DFT results

| Compound | Case | Theory | on-site IFC of Ni (softest axis) [eV/Å²] | Intermediate principal value of the onsite force-constant tensor Φ$_{ii}$ of the nickel atom [eV/Å²] | Largest eigenvalue of the on-site force-constant matrix of Ni [eV/Å²] |
|---|---|---|---|---|---|
| monoclinic gallium oxide | interstitial Ni (Ni$_{\mathrm{i}}$), defect charge +2, spin magnetic moment 2 μ$_{B}$ | GGA-PBEsol | 12.7 | 16.1 | 21.1 |